First-principles data

## Hg10 S8 Se4 Si1 Tc1 in P1, No. 1
HSE06 results
calculated minimum direct energy gap: 1.23 eV

## LaHf2N3 in P63mc
r²SCAN results
D_calc: 11.15 g cm⁻³
formation energy with respect to competing phases: 75 meV per atom
E_coh: 6.94 eV per atom
density of states at the Fermi level: 0.25 per eV per atom

## Hg4 Mg1 S4 Se1 in P1, No. 1
r2SCAN+rVV10 results
net magnetization: 0.0 Bohr magnetons per atom

## TaIrSi in F-43m
r²SCAN results
net magnetization: 0.0 Bohr magnetons per atom

## barium vanadium tungsten oxide (BaV2WO6) in Amm2, No. 38
r²SCAN results
D_calc: 6.58 g cm⁻³
E_coh: 6.30 eV per atom

## sodium nickel phosphide (NaNiP) in P4/nmm, No. 129
r²SCAN results
net magnetization: 0.0 Bohr magnetons per atom

## gallium rhenium oxide (GaReO5) in I-4, No. 82
r²SCAN results
heat of formation: -1.7 eV per atom

## silver copper niobium telluride (AgCu2NbTe4) in P-42m, No. 111
HSE06 results
calculated band gap Eg: 1.4 eV